Calculated properties

Fe3C-type Pd₃Si, temperature: 300 by scattering in proportion to the density of states in r2SCAN with spin-orbit coupling -> S (undoped, T = 300 K, τ⁻¹ ∝ DOS) -1 μV/K